trigonal WMoHfO8 (space group P3m1, trigonal); PBE0-1/3 (remark: doubtful: it includes the strain energy of another functional's geometry); enthalpy of mixing ΔH_mix from the P-3m1 end members HfW2O8 and HfMo2O8: 0.240 meV/atom